| Formula | Symmetry | Theory | Result |
|---|---|---|---|
| stannite Cu2MnSnS4 | I-42m | r2SCAN+rVV10 | V/N 20.1 A^3/atom |
| HfRu2Ga | P4/mmm | optB88-vdW | DOS within ~0.2 eV of EF 0.562 states/eV per atom; mean carrier speed at the Fermi energy 4.411 10⁵ m/s |
| Hf2TiRu3Fe3Si3 | Imm2 | B1WC | calculated bandgap 1.39 eV |
| BeZn3O4 | P-4m2 | HSE06+BSE | n(589 nm) with excitonic effects 2.094 |